Calculated properties

fluorine substituting for oxygen in amorphous InGaZnO4, averaged over sites / HSE06 (relaxed in HSE06) (remark: a learned potential made the glass; not checked against measurements; some sites trap no further electrons; some of its traps are shallow in r2SCAN, and may ionise in a larger cell) / transition level ε(+/-) measured down from the CBM: -0.75 eV